DFT results

Task: estimate the transition-state theory on optB88-vdW//r²SCAN+rVV10 (no better than guessing on published processes) result for the initial uptake of RuO4 after the inhibitor 1,2,4-triazole (100 Pa; a full layer wherever it stays) on adsorbate-free Cu(111) against model SiOCH (methylated a-SiO2, 2.8 Si-bound CH3 and 1.4 OH per square nanometre) (precursor partial pressure 10 Pa) (remark: r2SCAN+rVV10 missed its lab check on sticking probabilities; first steps on ideal surfaces, not a film's selectivity; one patch of a glass that a learned potential made; the limits are for a further step that takes 1 s or no time; the slab may have a lower form; this approach missed its lab check on selectivity; uptake on Cu(111) is rough; uptake on SiOCH may be too low).
Answer: lower bound on the orders of magnitude by which uptake is faster on Cu(111) than on SiOCH at 350 °C 3.7 and upper limit of log10 of the uptake rate on Cu(111) over that on SiOCH at 350 °C 6.2